Computed values

compound	space group	case	theory	result
Ba4SrTe5	R-3m	+1.2% uniaxial strain along [0001]	SevenNet-0 (machine-learned potential)	lowest zone-centre optic mode frequency (negative when imaginary) 27.09 cm-1
Co4Zn	I4/m	-	r2SCAN	lowest zone-centre optic mode frequency (negative when imaginary) 189.0 cm-1
Rh2ZnAl	Fm-3m	+2% uniaxial strain along [001], other dimensions held	LDA	lowest zone-centre optic mode frequency (negative when imaginary) 186.4 cm-1
TlBiF4	R-3m	-	r2SCAN	lowest zone-centre optic mode frequency (negative when imaginary) 32.24 cm-1; mean clamped-ion dielectric constant 3.164; n_avg (long-wavelength limit, mean over directions) 1.779; birefringence n∥ − n⊥ relative to the optic axis 0.009